DFT results

formula  space group  method  remark  result
SnAg₂MgSe₄  I-42m, no. 121  PBEsol  -  shear modulus (VRH average) 12.73 GPa; E_VRH 35.29 GPa; elastic constant C11 59.99 GPa; elastic constant C12 47.67 GPa; elastic constant C13 46.37 GPa; elastic constant C33 63.82 GPa
AlCs₂H₅  P4/mmm, no. 123  SevenNet-0 (machine-learned potential)  -  shear modulus (VRH average) 10.82 GPa; E_VRH 26.06 GPa; elastic constant C11 25.30 GPa; elastic constant C12 4.46 GPa; elastic constant C13 7.67 GPa; elastic constant C33 49.98 GPa
InSb₃SeTe₅  Pm, no. 6  PET-OMat-S+D3(BJ) (machine-learned potential)  -  shear modulus (VRH average) 15.32 GPa; E_VRH 40.31 GPa; Hill-averaged Poisson ratio 0.316
CaBaSeS  P1, no. 1  SevenNet-l3i5 (machine-learned potential)  -  shear modulus (VRH average) 21.96 GPa; E_VRH 56.40 GPa; maximum zone-centre vibrational frequency of the computational cell 210.8 cm-1; ΔE_mix vs. R-3m BaCaS₂ and R-3m BaCaSe₂ 5.506 meV/atom; Hill-averaged Poisson ratio 0.284; longitudinal wave speed c_L in a polycrystal 4.269 km/s
Cd₂Mg₂S₃Te  Cmmm, no. 65  HSE06  -  shear modulus (VRH average) 36.95 GPa; E_VRH 94.49 GPa; Hill-averaged Poisson ratio 0.279; longitudinal wave speed c_L in a polycrystal 4.971 km/s; v_t (polycrystal) 2.753 km/s; elastic Debye temperature θ_D 330.1 K
Sn₂AuCu₂Ag  I4mm, no. 107  PET-OMat-S (machine-learned potential)  -  shear modulus (VRH average) 25.98 GPa; E_VRH 70.34 GPa; elastic constant C11 101.7 GPa; elastic constant C12 57.99 GPa; elastic constant C13 71.33 GPa; elastic constant C33 129.5 GPa
CuNiYLa  Amm2, no. 38  PET-OMat-S (machine-learned potential)  -  shear modulus (VRH average) 16.65 GPa; E_VRH 45.63 GPa; Hill-averaged Poisson ratio 0.370; longitudinal wave speed c_L in a polycrystal 3.528 km/s; v_t (polycrystal) 1.601 km/s; elastic Debye temperature θ_D 190.7 K
Cu₂Ta₃  I4/mmm, no. 139  PET-OMat-S (machine-learned potential)  -  shear modulus (VRH average) 56.51 GPa; E_VRH 152.9 GPa; elastic constant C11 213.2 GPa; elastic constant C12 171.4 GPa; elastic constant C13 135.3 GPa; elastic constant C33 252.1 GPa
Mg4AsPN6  Cm  PET-OMAD-S (machine-learned potential)  -  shear modulus (VRH average) 73.49 GPa; E_VRH 188.2 GPa; maximum zone-centre vibrational frequency of the computational cell 952.1 cm-1; ΔE_mix vs. Cmc21 Mg₂PN₃ and Cmc21 Mg₂AsN₃ 8.683 meV/atom; Hill-averaged Poisson ratio 0.280; longitudinal wave speed c_L in a polycrystal 8.349 km/s
TiCu₄Se₄  I-42m, no. 121  PBEsol  -  shear modulus (VRH average) 33.69 GPa; E_VRH 88.10 GPa; elastic constant C11 114.3 GPa; elastic constant C12 52.99 GPa; elastic constant C13 59.85 GPa
marcasite-type OsSb₂  -  r²SCAN  -  shear modulus (VRH average) 99.13 GPa; E_VRH 240.9 GPa; Hill-averaged Poisson ratio 0.215; longitudinal wave speed c_L in a polycrystal 4.965 km/s; v_t (polycrystal) 2.991 km/s
orthorhombic InS  Pnnm, no. 58  PBEsol  -  shear modulus (VRH average) 20.49 GPa; E_VRH 50.92 GPa; Hill-averaged Poisson ratio 0.242; longitudinal wave speed c_L in a polycrystal 3.379 km/s; v_t (polycrystal) 1.970 km/s; elastic Debye temperature θ_D 228.5 K
Zn₂MgSrBa₂Se₆  C2/m, no. 12  PET-OMat-S (machine-learned potential)  -  shear modulus (VRH average) 19.10 GPa; E_VRH 47.65 GPa; Hill-averaged Poisson ratio 0.247; longitudinal wave speed c_L in a polycrystal 3.447 km/s; v_t (polycrystal) 1.998 km/s; elastic Debye temperature θ_D 215.7 K
ScZn₂NO₂  Cmc2₁, no. 36  MACE-MPA-0 (machine-learned potential)  -  shear modulus (VRH average) 31.65 GPa; E_VRH 86.73 GPa; Hill-averaged Poisson ratio 0.370; longitudinal wave speed c_L in a polycrystal 5.652 km/s; v_t (polycrystal) 2.567 km/s; elastic Debye temperature θ_D 368.6 K
SnAg₂BeTe₄  I-42m, no. 121  PET-OMat-S (machine-learned potential)  -  shear modulus (VRH average) 15.67 GPa; E_VRH 41.72 GPa; elastic constant C11 53.92 GPa; elastic constant C12 36.40 GPa; elastic constant C13 32.73 GPa; elastic constant C33 59.22 GPa
Al₂MoTi₅C₄  P3m1, no. 156  SevenNet-l3i5 (machine-learned potential)  -  shear modulus (VRH average) 87.58 GPa; E_VRH 223.0 GPa; elastic constant C11 298.5 GPa; elastic constant C12 105.6 GPa; elastic constant C13 96.73 GPa; elastic constant C33 280.3 GPa
Ga₂Li₂SeTe₃  C2, no. 5  PET-OMat-S (machine-learned potential)  -  shear modulus (VRH average) 15.00 GPa; E_VRH 38.29 GPa; Hill-averaged Poisson ratio 0.276; longitudinal wave speed c_L in a polycrystal 3.319 km/s; v_t (polycrystal) 1.845 km/s; elastic Debye temperature θ_D 199.2 K
Co₂Ru₂YLaB₄  C222, no. 21  SevenNet-l3i5 (machine-learned potential)  -  shear modulus (VRH average) 45.02 GPa; E_VRH 120.5 GPa; maximum zone-centre vibrational frequency of the computational cell 597.8 cm-1; ΔE_mix vs. I-4m2 LaRuCoB₂ and I-4m2 YRuCoB₂ 12.80 meV/atom; Hill-averaged Poisson ratio 0.338; longitudinal wave speed c_L in a polycrystal 5.080 km/s
SnZnO₃  R32, no. 155  rigid-ion Morse (force field)  -  shear modulus (VRH average) 75.63 GPa; E_VRH 196.0 GPa; elastic constant C11 268.8 GPa; elastic constant C12 112.8 GPa; elastic constant C13 97.70 GPa; elastic constant C33 285.9 GPa
Hg₂CdSeTe₂  P3m1, no. 156  LDA  -  shear modulus (VRH average) 14.44 GPa; E_VRH 39.40 GPa; elastic constant C11 72.46 GPa; elastic constant C12 38.67 GPa; elastic constant C13 34.09 GPa; elastic constant C33 77.55 GPa
W₂TaN₃  P31m, no. 157  PET-OMAD-S (machine-learned potential)  -  shear modulus (VRH average) 66.05 GPa; E_VRH 183.4 GPa; elastic constant C11 325.6 GPa; elastic constant C12 199.7 GPa; elastic constant C13 252.4 GPa; elastic constant C33 523.0 GPa
Ca₄SbTe₂Cl  I4/mmm, no. 139  PET-MAD-S 1.6 (machine-learned potential)  -  shear modulus (VRH average) 24.80 GPa; E_VRH 60.07 GPa; elastic constant C11 89.13 GPa; elastic constant C12 13.48 GPa; elastic constant C13 13.79 GPa; elastic constant C33 57.34 GPa
MgZnSe2  R3m  PET-OMat-S (machine-learned potential)  -  shear modulus (VRH average) 20.41 GPa; E_VRH 53.80 GPa; elastic constant C11 81.51 GPa; elastic constant C12 34.88 GPa; elastic constant C13 30.15 GPa; elastic constant C33 89.57 GPa
ScTaO4  C2/m  SevenNet-l3i5 (machine-learned potential)  -  shear modulus (VRH average) 51.44 GPa; E_VRH 139.6 GPa; Hill-averaged Poisson ratio 0.357; longitudinal wave speed c_L in a polycrystal 6.360 km/s; v_t (polycrystal) 2.999 km/s; elastic Debye temperature θ_D 416.7 K
Sr3CaAu4Sb4  Fmm2  PET-OMAD-S (machine-learned potential)  -  shear modulus (VRH average) 27.02 GPa; E_VRH 69.27 GPa; maximum zone-centre vibrational frequency of the computational cell 178.6 cm-1; Hill-averaged Poisson ratio 0.282; longitudinal wave speed c_L in a polycrystal 3.320 km/s; v_t (polycrystal) 1.829 km/s
HgCu₂SiSe₄  I-42m, no. 121  PET-MAD-S 1.6 (machine-learned potential)  -  shear modulus (VRH average) 25.19 GPa; E_VRH 66.68 GPa; elastic constant C11 85.18 GPa; elastic constant C12 54.98 GPa; elastic constant C13 52.05 GPa; elastic constant C33 78.52 GPa
Ba2FeSbO6  Fm-3m  PET-OMat-S (machine-learned potential)  not the ground state  shear modulus (VRH average) 75.80 GPa; E_VRH 191.6 GPa; elastic constant C11 205.2 GPa; elastic constant C12 100.5 GPa; elastic constant C44 97.14 GPa; Hill-averaged Poisson ratio 0.264
Zn₂SeTe  Pmc2₁, no. 26  Stillinger-Weber (force field)  -  shear modulus (VRH average) 31.77 GPa; E_VRH 83.43 GPa; Hill-averaged Poisson ratio 0.313; longitudinal wave speed c_L in a polycrystal 4.621 km/s; v_t (polycrystal) 2.411 km/s; elastic Debye temperature θ_D 272.4 K
SnCaSeO₆  P312, no. 149  SevenNet-l3i5 (machine-learned potential)  -  shear modulus (VRH average) 44.95 GPa; E_VRH 117.1 GPa; elastic constant C11 220.3 GPa; elastic constant C12 109.1 GPa; elastic constant C13 52.03 GPa; elastic constant C33 107.1 GPa
Pd₃PtSr₂  R-3m, no. 166  PET-MAD-S 1.6 (machine-learned potential)  -  shear modulus (VRH average) 36.06 GPa; E_VRH 95.68 GPa; elastic constant C11 142.3 GPa; elastic constant C12 68.12 GPa; elastic constant C13 61.08 GPa; elastic constant C33 163.8 GPa
Cd₂Sn₂SeTe₃  Pm, no. 6  SevenNet-0 (machine-learned potential)  -  shear modulus (VRH average) 5.55 GPa; E_VRH 15.50 GPa; maximum zone-centre vibrational frequency of the computational cell 156.0 cm-1; Hill-averaged Poisson ratio 0.396; longitudinal wave speed c_L in a polycrystal 2.395 km/s; v_t (polycrystal) 0.994 km/s
Ca₄AsBiO  I4mm, no. 107  PET-OMat-S+D3(BJ) (machine-learned potential)  -  shear modulus (VRH average) 38.48 GPa; E_VRH 92.18 GPa; elastic constant C11 113.8 GPa; elastic constant C12 24.02 GPa; elastic constant C13 23.69 GPa; elastic constant C33 89.68 GPa